Calculated properties

crystal & symmetry & method & distance to the next valence band [eV] \\
\hline
SrZnOS (strontium zinc oxysulfide) & Pca21 & r2SCAN meta-GGA & 0.00 \\
Zr2BrCl3 & P-6m2 & r²SCAN+rVV10 & 0.36 \\
Sr2YAgSe4 & P2/m & r²SCAN+rVV10 & 0.39 \\
HfNF & P21/c & r2SCAN meta-GGA & 0.00 \\
ordered K0.5Li0.5Br & Cmcm & r²SCAN+rVV10 & 0.10 \\
BaSrSi & Pnma & r2SCAN meta-GGA & 0.22 \\
HoBiCd2O6 & R3 & r2SCAN meta-GGA & 0.00 \\
CsSbCl6 & C2/c & r²SCAN+rVV10 & 0.00 \\